compound; space group; functional; result
KSr2NpCl8; P2/m, monoclinic; r2SCAN+U; normalized first moment of the occupied Cl 3p projected density of states about the VBM -2.89 eV
KPbInCl4; I4mm, tetragonal; r2SCAN+rVV10; "normalized first moment of the occupied In 5s projected density of states about the VBM -2.53 eV; In 5p electron count per atom (filled states) 0.7; Cl 3p electron count per atom (filled states) 5.6; normalized first moment of the occupied Cl 3p projected density of states about the VBM -2.38 eV"
K4Pu3TiTe8; R-3m, rhombohedral; r2SCAN+rVV10; "normalized first moment of the occupied Ti 3d projected density of states about the VBM -1.65 eV; Te 5s electron count per atom (filled states) 1.7; normalized first moment of the occupied Te 5s projected density of states about the VBM -10.62 eV; Te 5p electron count per atom (filled states) 4.7; normalized first moment of the occupied Te 5p projected density of states about the VBM -2.22 eV"
Rb2CaSn2S4; C2/m, monoclinic; r2SCAN+rVV10; normalized first moment of the occupied S 3p projected density of states about the VBM -2.93 eV
ThRu4As12; Im-3; r2SCAN; "normalized first moment of the occupied As 4s projected density of states about the VBM -11.41 eV; As 4p electron count per atom (filled states) 3.3; normalized first moment of the occupied As 4p projected density of states about the VBM -3.88 eV"
CrSbS4; C2/m; r2SCAN+rVV10; normalized first moment of the occupied S 3p projected density of states about the VBM -2.62 eV
BaAg2Pa2S7; I4/mmm, tetragonal; r2SCAN+rVV10; "normalized first moment of the occupied Pa 5f projected density of states about the VBM -2.46 eV; S 3p electron count per atom (filled states) 4.6; normalized first moment of the occupied S 3p projected density of states about the VBM -3.32 eV"
CeCu2Se3; P21/m, monoclinic; r2SCAN+rVV10; normalized first moment of the occupied Se 4p projected density of states about the VBM -3.22 eV
Cs3Ba2NpS6; C2/m, monoclinic; r2SCAN+rVV10; "normalized first moment of the occupied Np 5f projected density of states about the VBM -0.99 eV; S 3p electron count per atom (filled states) 5.0; normalized first moment of the occupied S 3p projected density of states about the VBM -1.51 eV"
BaAg2GeTeS3; P1, triclinic; r2SCAN+rVV10; normalized first moment of the occupied S 3p projected density of states about the VBM -3.63 eV
BaIn2Te2S2; Cccm, orthorhombic; r2SCAN+rVV10; "normalized first moment of the occupied Te 5s projected density of states about the VBM -10.11 eV; Te 5p electron count per atom (filled states) 4.6; normalized first moment of the occupied Te 5p projected density of states about the VBM -1.48 eV; S 3p electron count per atom (filled states) 4.9; normalized first moment of the occupied S 3p projected density of states about the VBM -1.88 eV"
K3Na2TlCl6; C2/m, monoclinic; r2SCAN+rVV10; normalized first moment of the occupied Cl 3p projected density of states about the VBM -1.70 eV
RaGdAuSe3; Cmcm; r2SCAN+rVV10; normalized first moment of the occupied Se 4p projected density of states about the VBM -2.53 eV
HgAs2S4; C2/m, monoclinic; r2SCAN+rVV10; normalized first moment of the occupied S 3p projected density of states about the VBM -2.67 eV
Cs2TaI4Cl2; C2/m, monoclinic; r2SCAN+rVV10; normalized first moment of the occupied Cl 3p projected density of states about the VBM -4.37 eV
BiScTe3; R3m; r2SCAN+rVV10; "normalized first moment of the occupied Te 5s projected density of states about the VBM -10.90 eV; Te 5p electron count per atom (filled states) 4.5; normalized first moment of the occupied Te 5p projected density of states about the VBM -2.49 eV"
KSr2LaTe4; P2/m, monoclinic; r2SCAN+rVV10; "normalized first moment of the occupied Te 5s projected density of states about the VBM -9.82 eV; Te 5p electron count per atom (filled states) 5.1; normalized first moment of the occupied Te 5p projected density of states about the VBM -1.40 eV"
BaSr2SnS4; Imma, orthorhombic; r2SCAN+rVV10; normalized first moment of the occupied S 3p projected density of states about the VBM -1.78 eV
NaNiPaSe3; Cmcm, orthorhombic; r2SCAN; normalized first moment of the occupied Se 4p projected density of states about the VBM -3.56 eV
Na2Ag2NpS4; C2/m, monoclinic; r2SCAN; normalized first moment of the occupied S 3p projected density of states about the VBM -2.41 eV
CsLuS2; R-3m, rhombohedral; r2SCAN+rVV10; normalized first moment of the occupied S 3p projected density of states about the VBM -1.62 eV
Bi4MnTe7; C2/m, monoclinic; r2SCAN+rVV10; "normalized first moment of the occupied Te 5s projected density of states about the VBM -10.65 eV; Te 5p electron count per atom (filled states) 4.5; normalized first moment of the occupied Te 5p projected density of states about the VBM -2.18 eV"
Cs3PuSb2Te6; C2/m, monoclinic; r2SCAN+rVV10; "normalized first moment of the occupied Sb 5s projected density of states about the VBM -8.30 eV; Sb 5p electron count per atom (filled states) 2.6; Te 5s electron count per atom (filled states) 1.8; normalized first moment of the occupied Te 5s projected density of states about the VBM -10.37 eV; Te 5p electron count per atom (filled states) 4.6; normalized first moment of the occupied Te 5p projected density of states about the VBM -1.75 eV"
GaPoI; Pnnm, orthorhombic; r2SCAN+rVV10; normalized first moment of the occupied I 5p projected density of states about the VBM -1.82 eV
LiBaLaTe3; Cmcm, orthorhombic; r2SCAN+rVV10; "normalized first moment of the occupied Te 5s projected density of states about the VBM -9.80 eV; Te 5p electron count per atom (filled states) 5.0; normalized first moment of the occupied Te 5p projected density of states about the VBM -1.44 eV"
Ba2ThI8; C2/m, monoclinic; r2SCAN+rVV10; normalized first moment of the occupied I 5p projected density of states about the VBM -1.35 eV
Tl2Cu2TiTe4; C222; r2SCAN+rVV10; "normalized first moment of the occupied Ti 3d projected density of states about the VBM -1.84 eV; Te 5s electron count per atom (filled states) 1.8; normalized first moment of the occupied Te 5s projected density of states about the VBM -11.13 eV; Te 5p electron count per atom (filled states) 4.5; normalized first moment of the occupied Te 5p projected density of states about the VBM -2.58 eV"
PbCd3Cl8; R-3m, rhombohedral; r2SCAN+rVV10; normalized first moment of the occupied Cl 3p projected density of states about the VBM -2.08 eV
K3Tl3SrI8; R-3m; r2SCAN+rVV10; normalized first moment of the occupied I 5p projected density of states about the VBM -1.18 eV
PuZn3P3; Cmcm, orthorhombic; r2SCAN; normalized first moment of the occupied P 3p projected density of states about the VBM -3.22 eV
CeNb6Cl18; R-3, rhombohedral; r2SCAN+U; normalized first moment of the occupied Cl 3p projected density of states about the VBM -4.29 eV
Tl(H2S)(SH); P-1, triclinic; r2SCAN+rVV10; normalized first moment of the occupied S 3p projected density of states about the VBM -2.84 eV